Calculated properties

r²SCAN+rVV10 with HSE06 band edges predicts that monolayer GaS on 1T-TaSe2 (remark: this method failed a lab check: a barrier's change between two contacts, against spectra) has an electron barrier of 1.414 eV and a hole barrier of 1.86 eV. r²SCAN+rVV10 with HSE06 band edges gives the Pt (100)/NdCuS2 (011) interface (remark: this method failed a lab check: a barrier's change between two metals on one substrate; 4f levels left out) an electron barrier of 1.14 eV and a hole barrier of 0.93 eV. r²SCAN+rVV10 with HSE06 band edges gives the NdS (100)/trigonal La2O3 (0001) interface (remark: this method failed a lab check: a barrier's change between two metals on one substrate; 4f levels left out) an electron barrier of 1.04 eV and a hole barrier of 4.24 eV. r²SCAN with HSE06 band edges gives a NbPtSi/GaP (100) Schottky contact (remark: this method failed its lab check) an electron barrier of 1.17 eV and a hole barrier of 1.06 eV.